Compound & System & Functional & Remark & Result \\
\hline
the gas-phase dissociative electron attachment e⁻ + Mo(PF3)5 → Mo(PF3)4⁻ + PF3 & - & ωB97M-V//ωB97X-D3(BJ) & not checked against measurements & thermochemical threshold energy at 0 K -0.62 eV \\
OH-terminated amorphous SiO2 (4.1 OH nm⁻²) & reaction [C2H2N3]* + HfCl4 → Cl* + [C2H2N3]HfCl3 at a full inhibitor layer of 1,2,4-triazole (bound by triazole + OH* → C2H2N3* + H2O; 3.4 per nm²), 1.45 nm² cell & r2SCAN+rVV10 & not checked against measurements; one patch of a glass that a learned potential made; the slab has a lower form & reaction energy (from the separated reactants to the adsorbed products) -0.63 eV; reaction energy (from the separated reactants to the separated products) 0.23 eV \\
hcp cobalt & substitutional Hf impurity & DFT (PBEsol) & - & local moment on the solute -0.3 μB; change in the total moment from the defect -4.8 μB \\
bare W(110) & reaction HfCpCl3 → C5H4Cl3Hf* + H* (by C-H scission; HfCpCl3 = trichloro(cyclopentadienyl)hafnium), 1.13 nm² cell & optB88-vdW//r2SCAN+rVV10 & r2SCAN+rVV10 missed its lab check on barriers; a lower path may exist & transition-state energy (relative to the separated reactants) -2.20 eV \\
bare (0001) face of ruthenium & reaction SiMe3(NMe2) → C5H14NSi* + H* (by C-H scission; SiMe3(NMe2) = (dimethylamino)trimethylsilane), 1.01 nm² cell, gas at 10 Pa & transition-state theory on r2SCAN+rVV10 & this method missed its lab check on sticking probabilities & Arrhenius activation energy of the reaction from the adsorbed state (250 °C) 0.18 eV; log10 of the prefactor of the reaction from the adsorbed state in s⁻¹ (250 °C) 12.0; log10 of the rate constant of the reaction from the adsorbed state in s⁻¹ (250 °C) 10.2; log10 of the reverse rate constant in s⁻¹ (250 °C) 2.9; log10 of the reaction probability per collision (250 °C) 0.0 \\
β-Si3N4(0001) with 6.0 × 10¹⁴ NH2/cm² and 6.0 × 10¹⁴ NH/cm² & etch step (*N)2(*NH)Si(SH) + HF(g) → (*N)2SiF(SH) + *NH2 (HF breaking the Si-N back bond (to *NH)), 1.50 nm² cell & r2SCAN+rVV10 & - & zero-point correction to the activation barrier (from the adsorbed state) 0.08 eV; zero-point correction to the transition-state energy (relative to the separated reactants) 0.13 eV; zero-point correction to the adsorption energy before reaction 0.06 eV; zero-point correction to the reaction energy (from the separated reactants to the product) 0.12 eV \\
interstitial oxygen in the Σ9 (221)[1-10] symmetrical tilt boundary of CsCl-structured NiAl & 1.35 solute atoms per nm² & r2SCAN + Landauer transport & this method missed its lab check on pure metals' clean boundaries; a lower structure may exist; may not be converged & specific resistance added to the clean boundary's 0.050 fΩ m²; specific resistance 1.16 fΩ m²; mean electron reflection probability 55.2 %; Landauer conductance per area 0.4751 ×10¹⁵ S/m² \\
reactant complex of the gas-phase reaction Al(CH3CH(CH3)O)(CH3)2 + cyclo[NHSiH2NHSiH2] → Al(NHSiH2NHSiH2CH3)(CH3CH(CH3)O)(CH3) & singlet; second reactant: a molecular model of a silazane ring of two Si; surface modeled: silicon nitride & ωB97X-D3(BJ) & - & Al-C distance (bond that the reaction breaks) 1.97 Å; Al-C Mayer bond order (bond that the reaction breaks) 1.11; Si-N distance (bond that the reaction breaks) 1.80 Å; Si-N Mayer bond order (bond that the reaction breaks) 0.90; Al-N distance (bond that the reaction forms) 2.02 Å; Al-N Mayer bond order (bond that the reaction forms) 0.51 \\